First-principles data

Compound	System	Method	Remark	Result
bare C54-TiSi2(001)	surface Ti atom (bonded to H and 8 Si, and to Si of the adsorbate; 0.1 Å below the adsorbate-free surface's top heavy atom; one of 2 alike) beside reacted Si2H6 (split into 2 × SiH3 (on Si and Ti)), coverage 0.64 per nm²	r2SCAN ΔSCF on r2SCAN+rVV10 geometries	its lab check passed, but had no case like this; the thin slab distorts; the surface is metastable, as it has a lower form; other products may be lower	core-level Ti 2p3/2 binding-energy shift (relative to the substrate's own line) 0.28 eV; initial-state part of the Ti 2p3/2 shift (relative to the substrate's own line) 0.51 eV; final-state (screening) part of the Ti 2p3/2 shift (relative to the substrate's own line) -0.23 eV
hydroxylated anatase TiO2(001), with 4.7 terminal OH per nm²	Ti atom (in C9H21O3Ti; bonded to 3 O, and to 2 O of the surface) of the adsorbed product of the step O-H* + Ti(OiPr)4 → O-Ti(OiPr)3* + iPrOH, coverage 0.78 per nm²	HSE06 ΔSCF on r2SCAN+rVV10 geometries	not checked against measurements; the real surface's full reconstruction is left out; the product may have lower forms; less sure for a transition metal in a compound	core-level Ti 2p3/2 binding-energy shift (relative to Ti bonded to 4 O in gaseous Ti(OiPr)4) 0.25 eV
bare, unpassivated (100) TiN	surface Ti atom (bonded to 5 N, and to I of the adsorbate; 0.1 Å below the adsorbate-free surface's top heavy atom; one of 4 alike) beside intact adsorbed HfI4, θ = 0.86 nm⁻²	PBEsol ΔSCF on r2SCAN+rVV10 geometries	its lab check passed, but had no case like this	core-level Ti 2p3/2 binding-energy shift (relative to the substrate's own line) 0.01 eV